Simulation summary

Compound & Space group & System & Functional & Remark & Result \\
\hline
HF$_{2}$⁻-mediated Si–N bond breaking in the SiF$_{3}$-NHSiF$_{3}$ cluster model of silicon nitride in water & - & 3 further explicit waters, etchant at 1 mol/L, associative path & r2SCAN-D4/SMD//B3LYP-D4 & this method missed its lab check; a structure keeps a stray imaginary mode & Gibbs energy of the fourth intermediate relative to the separated reactants (adduct, 25 °C) -57.1 kJ/mol \\
HfS2 (P-3m1) with As on 5.56% of the S sites (1.7×10²¹ cm⁻³) & - & bulk layered crystal, periodic array of neutral dopants, at the undoped r2SCAN+rVV10 lattice, no spin-orbit coupling & LAK on r2SCAN+rVV10 geometries & not checked against measurements; its carriers are neither clearly free nor bound & shift of the conduction band edge on doping (aligned at the host's cores) 0.032 eV; spectral weight kept by the conduction band edge 98 %; share of the conduction band edge on As 1.6 %; spin splitting of the conduction band edge (minority minus majority) 0.033 eV \\
sapphire (aluminium oxide) & - & Si substitutional on Al paired with a Hf substitutional on Al ($\mathrm{Si_{Al}}$–$\mathrm{Hf_{Al}}$), charge +1, spin 1/2, about C3 symmetry, nucleus: Al with 6 O at 1.80 to 2.10 Å, 2.94 Å from the atom with the most spin, mean of 3 alike & PBEsol on HSE06 geometries & this charge is never the stable one & quadrupole coupling eQVzz/h of ²⁷Al -5.02 MHz; net spin on the atom (in its Voronoi cell) 0.000 electrons \\
(111)-oriented silicon with hydrogen surface termination outside the reaction site & - & band of the Ge-Cl stretch of Cl bonded to Ge (one mode per cell) at the reacting site before the step Cl* + H* → HCl(g) (at two neighbouring top atoms (Ge-Cl and Ge-H)), 1.2 nm² cell & r2SCAN+rVV10 & - & harmonic wavenumber 373 cm-1; harmonic wavenumber with D in place of H 373 cm-1 \\
tantalum mononitride & P$\bar{6}$2m & vacancy-mediated migration of Ga, on Ta's site, paired with a vacancy of Ta, rich limits set by the pure elements or spontaneous vacancies, ignoring other compounds & RPBE on r2SCAN geometries & the same calculation in r2SCAN missed its lab check; may not be converged with the cell's size; diffusion in real samples may be far faster & activation energy of diffusion with equilibrium vacancies (Ta-rich) 6.47 eV; activation energy of diffusion with equilibrium vacancies (N-rich) 4.50 eV \\
α-cristobalite SiO$_{2}$(101) with 4.9 Q³ silanols/nm² & - & N atom (bonded to 2 C and Mg; accepting an H bond from O; one of 4 alike) of intact adsorbed bis(N,N'-diisopropylacetamidinato)magnesium, coverage 0.61 per nm² & PBEsol ΔSCF on r2SCAN+rVV10 geometries & its lab check passed, but had no case like this; at best metastable, as a reacted form is lower & core-level N 1s binding energy (from the vacuum level of the adsorbate-free surface, calibrated to one measured line) 403.21 eV \\
Si–Ge bond cleavage in SiH$_{2}$(OH)-GeH$_{3}$ (SiGe cluster model) by OH⁻ and N(CH$_{3}$)$_{4}$⁺ in aqueous solution & - & 3 further explicit waters, etchant at 1 mol/L, its parts already together, associative path & ωB97M-V/SMD//B3LYP-D4 & this method missed its lab check; ωB97M-V's barriers for Ge and SiGe are far above those from measured etch rates & gas-phase electronic part of the Gibbs energy barrier at 25 °C 47.5 kJ/mol; continuum solvation part of the Gibbs energy barrier at 25 °C 7.3 kJ/mol; zero-point part of the Gibbs energy barrier at 25 °C -9.2 kJ/mol; thermal enthalpy part of the Gibbs energy barrier at 25 °C -3.0 kJ/mol; entropic (-TΔS) part of the Gibbs energy barrier at 25 °C 7.8 kJ/mol \\
germanium & Fd$\bar{3}$m & brittle cleavage parallel to the (111) crystallographic plane, cut between atomic planes 2.46 Å apart & DFT (r2SCAN) & on a k-mesh that may miss the band edges & theoretical band gap (at a rigid opening of 1.4 Å) 0.00 eV; theoretical band gap (at a rigid opening of 1.9 Å) 0.00 eV; theoretical band gap (at a rigid opening of 2.6 Å) 0.00 eV; theoretical band gap (at a rigid opening of 3.6 Å) 0.00 eV \\
iridium dioxide & P4$_{2}$/mnm & Ga dissolved, rich limits set by the pure elements or spontaneous vacancies, ignoring other compounds & DFT (r2SCAN) & not checked against measurements & equilibrium activation energy of diffusion as an interstitial, from its most stable site (Ir-rich) 4.80 eV; equilibrium activation energy of diffusion as an interstitial, from its most stable site (O-rich) 7.66 eV \\
the reaction CH4* → CH3* + H* on Ni-terminated δ-Ni2Si(100) (axes b < a < c) precovered with 7.6 CH3 per nm² & - & 1.05 nm² cell & r2SCAN+rVV10//rev-vdW-DF2 & not checked against measurements; the layer rearranges into a higher form than its reference, and a lower one may exist; the search may have missed a lower arrangement of the layer & reaction energy (each species adsorbed separately) 1.49 eV \\
amorphous HfO$_{2}$ initially with 6.7 OH per nm², after 3.3 per nm² of the OH were replaced with Cl & - & recoil ejection of Hf from the surface, kick along the outward normal to the Hf atom, which has 5 Hf-O and 2 Hf-Cl bonds to the surface and lies 3.39 Å below the highest atom, 1.19 nm² cell at 0 K & r2SCAN molecular dynamics & not checked against measurements; may be off, as the trajectory didn't conserve energy well; a learned potential made the glass & outward kinetic energy left to the HfCl2(OH)2 once it has escaped (estimated after a recoil of 15.57 eV) 1.06 eV \\
surface reaction SiH$_{2}$F_ads → SiHF_ads + H_ads on NiSi(010) terminated by both Ni and Si atoms (axis convention b < a < c) & - & - & harmonic transition-state theory on r2SCAN+rVV10//rev-vdW-DF2 & the same calculation in rev-vdW-DF2 missed its lab check on barriers; the saddle has no imaginary mode on a rigid slab; the barrier may be too low, as DFT didn't follow the whole path & log10 of the backward rate constant in s⁻¹ (300 °C, per site at unit coverages) 5.3 \\
gaseous NiF(iPr-amd) & - & name: (N,N'-diisopropylacetamidinato)fluoronickel & G0W0@ωB97X-D3(BJ)//ωB97X-D3(BJ) & not checked against measurements & binding energy of occupied level 7 (counted from the highest, with levels of like energy grouped) 11.2 eV; binding energy of occupied level 8 (counted from the highest, with levels of like energy grouped) 11.3 eV; binding energy of occupied level 9 (counted from the highest, with levels of like energy grouped) 11.5 eV; binding energy of occupied level 10 (counted from the highest, with levels of like energy grouped) 11.8 eV; binding energy of occupied level 11 (counted from the highest, with levels of like energy grouped) 12.1 eV; binding energy of occupied level 12 (counted from the highest, with levels of like energy grouped) 12.1 eV \\
cubic yttrium(III) oxide & Ia$\bar{3}$ & Bi substitutional on Y ($\mathrm{Bi_{Y}}$), on the Y site with 6 O neighbours at a mean 2.28 Å, net spin 1 μB at charge -1 and 0 μB at charge -2, in a metastable form at charge -1 & HISS + one-dimensional multiphonon theory with HSE06 coupling & one charge is never the lowest (negative U); other routes probably dominate; such values missed their lab check badly, and real capture can be far faster & direct multiphonon capture cross-section at 300 K (electron capture at charge -1) 8.1e-18 cm² \\
α-gallia & - & Se substitutional on O ($\mathrm{Se_{O}}$), with the pure elements as reservoirs & hybrid DFT (HSE06) & not checked against measurements & formation energy with Fermi level in mid gap 6.09 eV; most stable charge with Fermi level in mid gap 0.00 e; formation energy with Fermi level at valence band top (charge +5) -3.76 eV; formation energy with Fermi level at valence band top (charge +4) -2.40 eV; formation energy with Fermi level at valence band top (charge 0) 6.09 eV \\
Hf$_{0.5}$Zr$_{0.5}$O$_{2}$ (Pca2₁) doped with Ti at 12.5% of the cation sublattice & - & clamped to the polar phase's (001) plane at -2% biaxial strain, in its own lowest orientation, one quasi-random Hf14Zr14Ti4O64 cell & r2SCAN+rVV10 & - & effective coordination number of Ti 5.9; mean bond length of Ti 2.004 Å; effective coordination number of Hf 6.7; mean bond length of Hf 2.126 Å; effective coordination number of Zr 6.7; mean bond length of Zr 2.140 Å \\